compound; space group; functional; result
CuYP2Se6; P-31c; rev-vdW-DF2; cell volume per atom 24 Å^3/atom
PbSrPCl; Pmm2; GW (G0W0@PBE); computed E_gap 1.2 eV